Crystal, System, Theory, Remark, Onset energy of the oxygen K-edge NEXAFS spectrum at the 0.25 Mb level [eV], Centroid energy of the O K-edge absorption spectrum between 528 and 548 eV [eV], Energy of the 1st of 4 peaks in the oxygen K-edge X-ray absorption spectrum [eV], O K-edge absorption peak energy (2nd of 4 peaks) [eV], Oxygen K-edge NEXAFS peak position (3rd peak out of 4) [eV], O K-edge XAS peak position (4th of 4 peaks) [eV]
amorphous InGaZnO4 of low density (5.53 g/cm³), "O atom (neighbours In at 2.06 Å (which has 6 O), In at 2.14 Å (5 O), In at 2.16 Å (6 O), In at 2.42 Å (6 O)), defect-free, quenched sample 4, 1 eV broadening, energy scale calibrated to ZnO's measured peak", r2SCAN with half a core hole, such values missed their lab check; a learned potential made the glass, 531.33, 538.57, 533.4, 537.0, 539.6, 542.1